compound, symmetry, case, theory, remark, result
SiHF3/Mo(111), -, -, rev-vdW-DF2, "this method missed its lab check on binding energies; some starts fell apart, so it may be short-lived", "harmonic-oscillator adsorption free energy at 10 Pa, 200 °C 0.80 eV; harmonic-oscillator adsorption free energy at 10 Pa, 300 °C 1.01 eV; harmonic-oscillator adsorption free energy at 10 Pa, 400 °C 1.23 eV"
TiSi2, Fddd, "unsupported (010) film with a thickness of 1.85 nm, made, a < b < c setting, 27 atomic planes, Si-terminated top and bottom, as-cut spacing of 0.72 Å to the next Ti plane, 300 K, I ∥ [10-1]", r²SCAN, not checked against measurements, ballistic conductance per unit width for a Fermi level shift of -0.2 eV 11.2 G₀/nm; ballistic conductance per unit width for a Fermi level shift of -0.1 eV 10.9 G₀/nm; ballistic conductance per unit width for a Fermi level shift of +0.1 eV 9.87 G₀/nm; ballistic conductance per unit width for a Fermi level shift of +0.2 eV 9.50 G₀/nm
hydrogen interstitial (H_i) in the vicinity of the interface between HfO2/SiO2 and Si0.5Ge0.5(001) coherently strained to silicon, -, "3.0 Å into the amorphous SiO2 from interface 2, the first interface of SiO2 with HfO2, bonded to 1 O at charge +1, bonded to 1 Si at charge -1, Fermi level at the VBM of Si0.5Ge0.5, against H2 molecules", HISS, one site in one model; not checked against measurements, E_f (q = -1) 0.93 eV
bare (100) facet of ZrN, -, "etch step HCl(g) → Cl (on 1 Zr) + H (on 1 N) (HCl splitting its H-Cl bond, starting over Zr and N), 1.36 nm² surface cell", r2SCAN+rVV10, not checked against measurements, reaction energy with the separated reactants as the zero of energy -1.95 eV
beta-Ga2O3, C2/m, "Mg on Ga's site, octahedral Ga site, charge -1, no free-carrier scattering, 1e20 defects/cm³, 300 K, relaxation-time approximation", HSE06 (partly with r2SCAN force constants) + T-matrix and Boltzmann transport, the same calculation in r2SCAN missed its lab check on dopants that give free carriers; the defect's scattering is probably a little low, phonon frequency at 50% cumulative lattice thermal conductivity 2.2 THz; MFP below which phonons contribute 50% of the lattice thermal conductivity 76 nm
ReAl6, Cmcm, "(110) single crystal, in-plane transport perpendicular to [1-10], fully diffuse surface scattering (p = 0)", r2SCAN + a Boltzmann size-effect model, not checked against measurements; its bulk resistivity comes from a calculation that missed its lab check, electrical resistivity as a 5 nm thin film at 295 K 62.9 μΩ·cm; electrical resistivity as a 10 nm thin film at 295 K 52.4 μΩ·cm; electrical resistivity as a 20 nm thin film at 295 K 46.9 μΩ·cm
HCl on hydroxylated monoclinic ZrO2(001) with 7.5 bridging OH per nm², -, "coverage 0.93 × 10¹⁴ cm⁻², molecular state", r2SCAN+rVV10, "at best metastable, as a reacted form is lower in r2SCAN+rVV10", net QTAIM charge of the adsorbate -0.03 e; shift in the local vacuum level above the surface upon adsorption 0.17 eV
first intermediate in the aqueous cleavage of the Si-Si bond of Si(OH)3-SiH3 (a cluster model of silicon) by F⁻, -, "no further explicit waters, etchant at 1 mol/L, associative path; at this point: adduct", ωB97M-V/SMD//B3LYP-D4, -, Si-Si Wiberg bond order (bond to the leaving group) 0.85; IAO atomic charge at the Si centre 1.58 e; partial charge on the leaving silicon from intrinsic atomic orbital analysis 0.24 e; Wiberg bond order of the new Si–F bond 0.41
bare (-111) surface of monoclinic HfO2, -, "C atom (in CHO2; bonded to H and 2 O) of reacted HCOOH (split into CHO2 (on Hf) and H (on O)), surface coverage 0.76 nm⁻²", r2SCAN+rVV10, other products may be lower, bond distance R(C–H) 1.10 Å; shortest C-O bond distance 1.25 Å; longest C–O bond length 1.26 Å; z coordinate relative to the highest non-hydrogen atom of the slab without adsorbate 1.4 Å
KTaO3 perovskite, -, "(001) film at +2% biaxial strain, space group Amm2, pseudocubic axes a ≤ b, single domain at 0 K and fixed strain", r2SCAN+rVV10 with PBEsol's Born charges and ε∞, "this method missed its lab check; the cell is polar, so this may be a frozen ferroelectric's response; the soft mode is very sensitive to the pseudopotentials", mean zero-frequency dielectric permittivity ε(0) 43.4; total (electronic + ionic) out-of-plane dielectric constant 49.9; static dielectric constant along a 40.1; static dielectric tensor component εbb 40.2; static dielectric tensor component εcc 49.9
InGaZnO4, P2/m, "Cr on Ga's site, Ga and Zn ordered in rows, charge +2, spin 1/2, about Cs symmetry, nucleus: O with 1 Cr at 1.76 Å, 1 Ga at 2.02 Å and 1 Zn at 2.12 Å, 1.76 Å from the atom with the most spin, mean of 2 alike", r2SCAN on HSE06 geometries, in a test radical the isotropic part was over 25% off the all-electron value, "isotropic part of the ¹⁷O hyperfine tensor -5.24 MHz; oxygen-17 anisotropic hyperfine constant b, defined by A∥ = a + 2b -10.6 MHz"
gas-phase ion-pair formation e⁻ + AlMe(nPr) → AlMe⁺ + nPr⁻ + e⁻, -, -, r2SCAN-D4//ωB97X-D3(BJ), not checked against measurements, thermochemical onset at 0 K 9.52 eV
V_O near the a-HfO2/a-In2O3 interface, -, "2.4 Å from interface 1 in a-In2O3, coordinated by 4 In", HSE, one site in one model; shallow levels aren't counted; a lower structure may be missing, q for E_VBM ≤ EF ≤ E_CBM in a-In2O3 2 e
amorphous AlF3, -, "reaction Al(hfac)2* + F* + Hhfac(g) → Al(hfac)3* + HF(g) at a top Al atom (originally bonded to 5 F), 1.39 nm² surface cell", rev-vdW-DF2//r2SCAN+rVV10, not checked against measurements; a state may be metastable; crowded by its periodic images; one site of one small amorphous model, reaction energy for uptake of the ligand 0.71 eV
"amorphous Si2N2O with 1.7 NH2, 3.4 OH and 3.4 NH per nm²", -, "reaction O-H* + B2H6 → O-BH2* + BH3* + H2 (with further changes of bonds), 1.18 nm² cell, gas at 10 Pa", transition-state theory on r2SCAN+rVV10, this method missed its lab check on sticking probabilities; a lower path may exist; its edge-sharing tetrahedra may be unusually reactive; one patch of a glass that a learned potential made; other bonds change too; the slab has a lower form, "common logarithm of the net per-site reaction rate in s⁻¹ at 150 °C, competition from other reactions ignored -4.9; common logarithm of the net per-site reaction rate in s⁻¹ at 250 °C, competition from other reactions ignored -3.8; common logarithm of the net per-site reaction rate in s⁻¹ at 350 °C, competition from other reactions ignored -3.0; common logarithm of the net per-site reaction rate in s⁻¹ at 450 °C, competition from other reactions ignored -2.4"
gaseous MoO2(OEt), -, name: ethoxodioxomolybdenum, binary-encounter-Bethe (BEB) theory on Hartree-Fock orbitals with an ωB97M-V threshold, not checked against measurements; Hartree-Fock's electronic state may differ from DFT's, electron-impact total ionization cross section (TICS) at 10 eV 0.0716 Å²; electron-impact total ionization cross section (TICS) at 12 eV 0.220 Å²; electron-impact total ionization cross section (TICS) at 15 eV 0.856 Å²; electron-impact total ionization cross section (TICS) at 20 eV 3.24 Å²; electron-impact total ionization cross section (TICS) at 30 eV 7.31 Å²; electron-impact total ionization cross section (TICS) at 50 eV 11.2 Å²